Calculated properties

formula	symmetry	system	method	remark	substitution energy [eV]
triclinic Ge5Si	P-1, no. 2	Ga dopant on a Ge site (site 5 of 5), 1 in 20	DFT-r2SCAN	-	0.21
BrOSc	-	Ti dopant on a Sc site in a sheet, 1 in 8	MACE-MPA-0+D3(BJ) (machine-learned potential)	-	1.70
hexagonal BPt2	P63/mmc, no. 194	Au dopant on a Pt site, 1 in 16	AM05	doubtful: it includes the strain energy of another functional's geometry	0.73
monoclinic Ge2MoSi6W3	C2/m, no. 12	Al dopant on a Si site (next to 3 Mo, 5 Si and 2 W), 1 in 18	PET-OMat-S (machine-learned potential)	-	0.08
TiNbWAl9	Cm	Mo substituting for Nb, 1 in 5	PET-OMat-S (machine-learned potential)	-	0.46
triclinic CNTi2	P-1, no. 2	O dopant on a C site (site 1 of 2), 1 in 6	r2SCAN+D3(BJ)	-	-3.58
Co2FeAl	Fm-3m	In substituting for Fe, 1 in 8	r2SCAN+rVV10	-	1.85
rhombohedral Li7O6Ta	R3, no. 146	Na dopant on a Li site (site 2 of 3), 1 in 14	DFT (LDA)	doubtful: it includes the strain energy of another functional's geometry	1.36